Simulation summary

- slab model of the orthorhombic Pca21 HfO2 (111) surface (free-standing, 10 cation layers), polarization along c, per 45 Å² cell: 4 H2O on each side, 1 H⁺ removed from the positive side and added to the negative side: r2SCAN+rVV10 (remark: not checked against measurements) polar displacement in the middle of the film as a fraction of the bulk value, along the bulk displacement direction 103 %, absolute in-plane polar displacement of the cations with respect to the anions at mid-film 0.234 Å, surface-normal component of the polar displacement at mid-thickness (cations vs. anions, toward the positive face) 0.180 Å
- bare Ir(111), ordered monolayer of the sulfonic acid C8H18O3S (R-SO3H → RSO3* + ½ H2, R = octyl), 4.49 molecules per nm², 2 per cell: r2SCAN+rVV10 on rev-vdW-DF2 geometries (remark: this kind of calculation missed its lab check; such changes were mostly too negative) WF shift vs. uncoated substrate -1.94 eV
- aluminium nitride (AlN), boron–silicon complex (B_{Al}–Si_{Al}), charge 0, spin 1/2, about C1 symmetry, nucleus: Al with 4 N at 1.89 to 1.92 Å, 3.11 Å from the atom with the most spin: HSE06 hybrid DFT (remark: the isotropic part lacks core polarization) smallest-magnitude principal value of the ²⁷Al hyperfine tensor 20.9 MHz, intermediate-magnitude principal value of the ²⁷Al hyperfine tensor 21.5 MHz, aluminum-27 A-tensor principal value with the largest magnitude 25.8 MHz
- otherwise H-covered Si(111), band of the antisymmetric Si-H stretch of SiH3 bonded to Si (one mode per cell) at the reacting site after the step Si2H6(g) → Si2H5* + H* (at two neighbouring top atoms (bare Si and bare Si)), 1.2 nm² cell: r2SCAN+rVV10 (remark: not checked against measurements; the product may have lower forms) per-cell infrared absorption intensity for light polarized normal to the surface 0.9 km/mol
- amorphous InGaZnO4 with 6.9 OH per nm², surface O atom (bonded to 2 Zn, and to Zr of the adsorbate; accepting an H bond from O; 1.7 Å below the adsorbate-free surface's top heavy atom) beside the adsorbed product of the step O-H* + O-Zr(NMe2)3* → (O)2Zr(NMe2)2* + HNMe2 (earlier: Zr(NMe2)4 binds at O-H and loses NMe2 as HNMe2), coverage 0.86 per nm²: HSE06 ΔSCF on r2SCAN+rVV10 geometries (remark: its lab check passed, but had no case like this; one small patch, and a learned potential made the glass; the surface is metastable, as it has a lower form; the product may have lower forms) O 1s binding energy (referenced to the vacuum level of the adsorbate-free surface, calibrated to one measured line) 534.26 eV, O 1s core-level shift with respect to the substrate line -0.28 eV
- dissociation of adsorbed AlH(CH3)2 into adsorbed Al(CH3)2 and H on CH3-precovered Al/Ir-terminated IrAl(110) (7.8 CH3/nm²), surface cell area 1.02 nm²: r2SCAN+rVV10//rev-vdW-DF2 (remark: the same calculation in rev-vdW-DF2 missed its lab check on clean surfaces' barriers; the surface itself rearranges; the layer rearranges into a higher form than its reference, and a lower one may exist; the clean surface was searched harder than the layer; it binds differently on the clean surface; the clean surface's value is doubtful) TS energy shift, covered minus clean surface, gas-referenced 2.68 eV
- H interstitial close to the Si(001)/Si2N2O interface, on the a-Si2N2O side, 0.8 Å from interface 1, bonds to Si: 1 at charge +1, 1 at charge -1: HSE06 hybrid DFT (remark: one site in one model; includes a wider rearrangement of the stack; this method missed its lab check) E − E_v of Si for the vertical +1 → 0 transition 0.88 eV, lattice relaxation energy following the vertical +1 → 0 transition 0.22 eV, E − E_v of Si for the vertical 0 → +1 transition 0.45 eV, lattice relaxation energy following the vertical 0 → +1 transition 0.21 eV, configuration-coordinate difference ΔQ between the +1 and 0 charge states 1.5 amu^½ Å
- Ca/Nb co-substituted Pca2₁ HfO2 (Ca on 6.25% of cation sites, Nb on 12.5% of cation sites), at zero stress, single quasirandom Hf26Nb4Ca2O64 supercell without domain walls, tensor axes: 1 long axis, 3 along P (P = 0 in fluorite): r2SCAN meta-GGA (remark: not checked against measurements; linear only in small strains) elastic constant C11 323 GPa, elastic constant C22 388 GPa, elastic constant C33 386 GPa, elastic constant C23 128 GPa, elastic constant C13 102 GPa, elastic constant C12 123 GPa